r²SCAN run on ScHfZn2 (P4/mmm) finished: unscreened plasma energy of free electrons = 3.45 eV, least unscreened plasma energy over polarisations = 3.36 eV, lowest plasmon = 14.41 eV, sunlight absorbed by an opaque piece = 48 %, daylight through a 10 nm film = 22 %, width of hyperbolic range = 0.00 eV
r²SCAN run on LiYCuIn intermetallic (F-43m) finished: unscreened plasma energy of free electrons = 1.72 eV, lowest plasmon = 12.67 eV, interband onset = 0.55 eV, sunlight absorbed by an opaque piece = 52 %, daylight through a 10 nm film = 29 %, mean interband ε2 from 800 to 2500 nm = 23
r²SCAN run on LuFe2 intermetallic (P63/mmc) finished: unscreened plasma energy of free electrons = 2.89 eV, least unscreened plasma energy over polarisations = 2.75 eV, lowest plasmon = 15.95 eV, sunlight absorbed by an opaque piece = 42 %, daylight through a 10 nm film = 21 %, width of hyperbolic range = 0.00 eV
r²SCAN run on HoPt3 (Pm-3m) finished: unscreened plasma energy of free electrons = 5.09 eV, lowest plasmon = 10.28 eV, sunlight absorbed by an opaque piece = 45 %, daylight through a 10 nm film = 14 %, mean interband ε2 from 800 to 2500 nm = 16
r²SCAN run on palladium sulfide Pd6S (P-31c) finished: unscreened plasma energy of free electrons = 3.39 eV, least unscreened plasma energy over polarisations = 3.05 eV, plasmonic quality −ε1/ε2 at 633 nm = 0.25, sunlight absorbed by an opaque piece = 40 %, daylight through a 10 nm film = 26 %, width of hyperbolic range = 0.00 eV
r²SCAN run on Ti6GaSn intermetallic (Pm-3) finished: unscreened plasma energy of free electrons = 2.82 eV, lowest plasmon = 16.63 eV, sunlight absorbed by an opaque piece = 43 %, daylight through a 10 nm film = 20 %, mean interband ε2 from 800 to 2500 nm = 34
r²SCAN run on Sc5Ru3 (P63/mcm) finished: unscreened plasma energy of free electrons = 2.66 eV, least unscreened plasma energy over polarisations = 2.20 eV, lowest plasmon = 9.97 eV, sunlight absorbed by an opaque piece = 41 %, daylight through a 10 nm film = 16 %, width of hyperbolic range = 0.00 eV
r²SCAN run on TiPd5 intermetallic (Cmmm) finished: unscreened plasma energy of free electrons = 4.20 eV, least unscreened plasma energy over polarisations = 3.74 eV, lowest plasmon = 8.55 eV, plasmonic quality −ε1/ε2 at 633 nm = 0.12, sunlight absorbed by an opaque piece = 35 %, daylight through a 10 nm film = 11 %
r2SCAN+rVV10 run on indium bismuthide (InBi) (P4/nmm) finished: unscreened plasma energy of free electrons = 3.61 eV, least unscreened plasma energy over polarisations = 2.92 eV, lowest plasmon = 11.62 eV, plasmonic quality −ε1/ε2 at 633 nm = 0.50, sunlight absorbed by an opaque piece = 34 %, daylight through a 10 nm film = 14 %
r²SCAN run on Cu5ZnAl4 (P4/mmm) finished: unscreened plasma energy of free electrons = 6.56 eV, least unscreened plasma energy over polarisations = 6.26 eV, lowest plasmon = 15.89 eV, plasmonic quality −ε1/ε2 at 633 nm = 0.41, sunlight absorbed by an opaque piece = 28 %, daylight through a 10 nm film = 11 %
r²SCAN run on Ca2Pd2Cu intermetallic (C2/c) finished: unscreened plasma energy of free electrons = 3.98 eV, least unscreened plasma energy over polarisations = 3.68 eV, lowest plasmon = 7.86 eV, plasmonic quality −ε1/ε2 at 633 nm = 0.34, sunlight absorbed by an opaque piece = 43 %, daylight through a 10 nm film = 38 %
r²SCAN run on Ca5Pd4 intermetallic (C2/m) finished: unscreened plasma energy of free electrons = 3.36 eV, least unscreened plasma energy over polarisations = 3.07 eV, lowest plasmon = 9.37 eV, plasmonic quality −ε1/ε2 at 633 nm = 0.58, sunlight absorbed by an opaque piece = 42 %, daylight through a 10 nm film = 45 %